RbNaTcO4 (I-4) by r2SCAN -> conduction-band effective mass 4.30 m0
LaYCu2O2Te2 (P4mm) by r2SCAN -> conduction-band effective mass 1.10 m0
K2PdC2 (P-3m1) by r2SCAN -> conduction-band effective mass 0.42 m0
Cs2P2Se6 (Immm) by r²SCAN+rVV10 -> conduction-band effective mass 0.92 m0
La2LuSbO7 (Imma) by r2SCAN -> conduction-band effective mass 0.53 m0
Cs2ThW3O12 (R-3m) by r2SCAN -> conduction-band effective mass 1.20 m0
Sr2InF7 (P21/c) by r2SCAN -> conduction-band effective mass 0.62 m0
Li2NbF6 (P-31m) by r2SCAN -> conduction-band effective mass 31.00 m0
BaAg2SiSe4 (I-42m) by r²SCAN+rVV10 -> conduction-band effective mass 0.19 m0
BiNiAtO6 (P-31c) by r²SCAN+U -> conduction-band effective mass 1.20 m0
Sr2Ag2USe5 (C2/m) by r²SCAN+rVV10 -> conduction-band effective mass 6.90 m0
CaMn3(CO3)4 (R32) by r²SCAN+U -> conduction-band effective mass 1.60 m0
La3NS3 (Pnma) by r2SCAN -> conduction-band effective mass 0.64 m0
CaGe7N10 (Pc) by r2SCAN -> conduction-band effective mass 0.30 m0
FeV3(PO4)6 (R3) by r²SCAN+U -> conduction-band effective mass 9.00 m0
MgCdTe2 (Pmn21) by r²SCAN+rVV10 -> conduction-band effective mass 0.17 m0
Na2U3S8 (C2/m) by r²SCAN+rVV10 -> conduction-band effective mass 0.63 m0
Rb4P21I (Cmcm) by r²SCAN+rVV10 -> conduction-band effective mass 1.00 m0
C10H10S8 (P-1) by r²SCAN+rVV10 -> conduction-band effective mass 8.90 m0
FrCeAuS3 (Cmcm) by r²SCAN+rVV10 -> conduction-band effective mass 35.00 m0
Ca2Cu3O5 (Immm) by r2SCAN -> conduction-band effective mass 2.40 m0
C10H9BrCuNS (P-1) by r²SCAN+rVV10 -> conduction-band effective mass 9.30 m0
Ca4Ce3PuN8 (R-3m) by r2SCAN -> conduction-band effective mass 27.00 m0
Cu2SnF8 (C2/m) by r2SCAN -> conduction-band effective mass 3.40 m0